Crystal, Space group, System, Method, Remark, Photon energy at which the absorption coefficient reaches 1 μm⁻¹ [eV]
InGaS3, "Cmc21, No. 36", "gap: G0W0, wavelength: 589, thickness: 500", "r2SCAN with independent particles and G0W0's gap, where absorption reaches 1 per μm", "by direct transitions alone, 0.20 eV above the indirect gap", 3.22
LaTi15O24, R-3, "gap: own, wavelength: 589, thickness: 500", "r2SCAN+U with independent particles and r2SCAN+U's gap, where absorption reaches 1 per μm", "by direct transitions alone, 0.10 eV above the indirect gap", 1.06
La3YO6, "C2/m, No. 12", "gap: HSE06, wavelength: 420, thickness: 500", "r2SCAN with independent particles and HSE06's gap, where absorption reaches 1 per μm", "by direct transitions alone, 0.38 eV above the indirect gap", 5.65
Ba3P2F4, "C222, No. 21", "gap: HSE06, wavelength: 589, thickness: 500", "r2SCAN with independent particles and HSE06's gap, where absorption reaches 1 per μm", -, 1.30